| formula | symmetry | case | method | remark | result |
|---|---|---|---|---|---|
| Sc2Ge2S5 | P-3m1 | - | LDA | - | hole effective mass (harmonic mean over directions) 0.397 m_e |
| hexagonal ZrN | P6_3/mmc | in the TaN lattice | LDA | - | near-Fermi-level density of states (DOS, window half-width ≈ 0.2 eV) 0.452 states/eV per atom; mean Fermi velocity ⟨vF⟩ 5.415 10⁵ m/s |
| orthorhombic PbGe7 | Pmm2 | under +3% shear between [100] and [010] | r²SCAN | - | avg. NN distance rNN 2.493 Å; minimum distance from Ge to its nearest neighbors 2.448 Å; longest Ge–neighbour distance in the first coordination sphere 2.691 Å |
| orthorhombic MnNbO4 | Cmmm | - | PBEsol | not the ground state; without LO-TO splitting | top zone-centre optical mode 739 cm⁻¹ |
| trigonal ordered In0.5Al0.5P | P3m1 | +1% biaxial strain parallel to (0001) | CHGNet 0.3.0+D3(BJ) (machine-learned potential) | - | mean atomic volume 22.4 A^3/atom |
| trigonal Sn2C | P-3m1 | - | r²SCAN | - | near-Fermi-level density of states (DOS, window half-width ≈ 0.2 eV) 0.532 states/eV per atom |
| Y2ScAlN4 | P2/m | - | PET-MAD-S 1.6 (machine-learned potential) | - | ΔHf -1.74 eV per atom |
| BaPbSn2O6 | P4/mmm | +1.6% uniaxial strain along [110] | r2SCAN+rVV10 | - | strain energy 2.574 meV/atom; applied uniaxial stress (σ > 0 for tension) 3.951 GPa |
| rhombohedral WNb3 | R-3m | - | WC | - | near-Fermi-level density of states (DOS, window half-width ≈ 0.2 eV) 1.129 states/eV per atom; mean Fermi velocity ⟨vF⟩ 5.544 10⁵ m/s |
| corundum-type In2O3 | R-3c | - | LDA | - | total energy with respect to the Pbcn structure -11.30 meV/atom |
| L12 Fe3Pt | - | uniaxially strained by +2% along [001] | PBEsol | - | theoretical electronic band gap 0.00 eV |
| γ-Li3AsO4 | - | - | LDA | doubtful | hole effective mass (harmonic mean over directions) 4.243 m_e |
| tetragonal VMoN2 | P4/mmm | - | PBEsol | - | near-Fermi-level density of states (DOS, window half-width ≈ 0.2 eV) 0.852 states/eV per atom; mean Fermi velocity ⟨vF⟩ 3.731 10⁵ m/s; spin polarisation near the Fermi level 16.09 %; max. atomic spin moment ms 0.496 μ_B |
| tetragonal Mg6S3Se2Te | P4/mmm | - | PBE | - | hole effective mass (harmonic mean over directions) 0.488 m_e |
| orthorhombic LaYPt4Si4 | Cmmm | under uniaxial strain of +1% in the [100] direction, other dimensions fixed | optB88-vdW | - | near-Fermi-level density of states (DOS, window half-width ≈ 0.2 eV) 0.362 states/eV per atom |
| monoclinic AgHgSbS3 | Cc | - | LDA | - | hole effective mass (harmonic mean over directions) 0.405 m_e |